First-principles data

Q: What does r2SCAN+rVV10 give for the reaction Hf-O + CH3OH → Hf-OCH3 + H-O of one molecule with one Hf-O bond in HfO$_2$ with an amorphous structure (at one 2.25 Å bond picked for a low product, with the attacked Hf bonded to 6 O, and the leaving O to 3 Hf at angles of 106° and 140° to the bond, in the product) (remark: a learned potential made the glass; other bonds change too; the molecule splits at another bond first; the attacked bond doesn't fully break)?
A: The distance between the attacked Hf and the leaving O is 2.49 angstrom, the Hf(attacked)–O(molecule) distance is 2.31 angstrom, the separation between the incoming molecule's O and the transferred H is 2.89 angstrom and the distance between the leaving O and the transferred H is 0.98 angstrom.

Q: What does optB86b-vdW on r2SCAN geometries give for Ti-site Zn in titanium disilicide in #70 (rich limits set by the pure elements or spontaneous vacancies, ignoring other compounds) (remark: not checked against measurements)?
A: The E$_{sol}$(Zn), Ti-rich, μ_Zn = E$_{bulk}$(Zn) is 3.52 eV and the E$_{sol}$(Zn), Si-rich, μ_Zn = E$_{bulk}$(Zn) is 1.87 eV.

Q: What does r2SCAN+rVV10 give for the etch step (*O)SiF3 + NH3(g) → *OH + SiF3(NH2)(g) (NH3 breaking the last Si-O back bond; once the site has reacted with 2 HF) on amorphous SiO$_2$ with a surface OH density of 4.1 nm⁻² (at the Si that starts bonded to F at 1.56, F at 1.57, F at 1.57 and O at 1.60 Å, whose 1.60 Å bond breaks, 1.45 nm² cell) (remark: one patch of a glass that a learned potential made; one site of one small amorphous model; the surface is metastable, as it has a lower form; charges from the smooth valence density)?
A: The q$_{Bader}$(reacting Si) at the TS is 3.25 e, the q$_{Bader}$(reacting O) at the TS is -1.53 e, the q$_{Bader}$(reacting N) at the TS is -1.68 e and the q$_{Bader}$(reacting H) at the TS is 0.57 e.

Q: What does r2SCAN give for the complex formed by a C interstitial and a C-on-Si antisite in 4H-silicon carbide (4H polytype, charge -1, Cs symmetry, local vibrational mode: the 2nd highest of 2)?
A: The harmonic frequency ω is 1079 1/cm, the ω$_{harm}$ (both defect ¹²C → ¹³C) is 1056 1/cm and the harmonic wavenumber for ¹²C → ¹³C substitution at a site 1.51 Å from the C atom of the defect is 1066 1/cm.